When Y4AuGa12 in Im-3m is calculated with r2SCAN meta-GGA, the compression modulus is 84 GPa.

We ran r2SCAN meta-GGA on wurtzite BP in P63mc and found that its compression modulus is 170 GPa. Experimentally, BP (F-43m) has a bulk modulus of 173 GPa.

We ran r2SCAN meta-GGA on Sr4SbAsO in I4mm and found that its compression modulus is 45 GPa.

We ran r²SCAN+rVV10 on monoclinic S5Sb4 in P21, no. 4 and found that its compression modulus is 11 GPa.

We ran r2SCAN meta-GGA on hexagonal Er6MnTe2 in P-62m, no. 189 and found that its compression modulus is 59 GPa.

When tetragonal Cu2O2Sr in I41/amd, no. 141 is calculated with r2SCAN meta-GGA, the compression modulus is 83 GPa.

We ran r2SCAN meta-GGA on monoclinic SbSc5Te5 in Cm, no. 8 and found that its compression modulus is 53 GPa.

We ran r2SCAN meta-GGA on trigonal In2Mg2SSe4 in P-3m1, no. 164 and found that its compression modulus is 28 GPa.